Formula  Symmetry  Functional  Remark  Formation energy [eV/atom]  measured
orthorhombic CaO2  #63  r2SCAN  -  -2.09  CaO2 (I4/mmm): formation enthalpy -157.5 kcal/mol, or -2.277 eV/atom
monoclinic Ca4SnPbTe6  #12  LDA  doubtful: it includes the strain energy of another functional's geometry  -1.20  -